Calculated properties

| Crystal | Space group | System | Theory | Result | measured |
|---|---|---|---|---|---|
| monoclinic Li<sub>8</sub>Sb<sub>2</sub>O<sub>10</sub> | Pc, monoclinic | - | r²SCAN | mass density 4.17 g/cm^3; decomposition energy (negative if stable) 21 meV per atom | - |
| tetragonal AuKF<sub>4</sub> | I4/mcm, tetragonal | - | G0W0 with spin-orbit coupling | calculated electronic band gap 6.8 eV | - |
| monoclinic KN<sub>2</sub>H<sub>2</sub> | C2/m, monoclinic | - | r²SCAN | mass density 1.44 g/cm^3; decomposition energy (negative if stable) 10 meV per atom; cohesion energy 3.35 eV atom⁻¹ | - |
| orthorhombic La<sub>4</sub>SrON<sub>4</sub> | Immm, orthorhombic | - | HSE06 | calculated electronic band gap 1.6 eV | - |
| rhombohedral W<sub>2</sub>ScB<sub>6</sub> | R-3m, rhombohedral | - | PBE | average volume per atom 9 Å^3/atom | - |
| monoclinic CuCs<sub>2</sub>O<sub>3</sub> | C2/c, monoclinic | - | r²SCAN | average volume per atom 24 Å^3/atom | - |
| t-HfO<sub>2</sub> | - | spin-restricted | r²SCAN | mass density 10.50 g/cm^3; cohesion energy 7.77 eV atom⁻¹ | HfO2 (monoclinic, P21/c): cohesive energy 7.6959 eV per atom (0 K); HfO2 (tetragonal, P42/nmc): density 10 g/cm³ (high-temperature form) |
| rhombohedral Mg<sub>2</sub>Cu<sub>2</sub>Se<sub>2</sub>S | R3m, rhombohedral | - | a fit to the RPA's screening (on r2SCAN's bands) | inverse screening radius 1.30 Å⁻¹ | - |